According to HSE06-D3(BJ)//r²SCAN+rVV10, the reaction H* + H* → H2(g) (recombinative desorption) at neighbouring atoms of two dimers in one row (Si-H and Ge-H) on otherwise bare Si$_{0.5}$Ge$_{0.5}$(001)-2×1 surface, biaxially strained by −2.0% to match the in-plane lattice of Si (2.36 nm² slab cell) (remark: r2SCAN+rVV10 missed its lab check on barriers; a higher saddle may lie on the way; its electronic state is in doubt; one random arrangement of the alloy) has an activation barrier of 2.51 eV and a reverse barrier (from the adsorbed products) of 1.00 eV.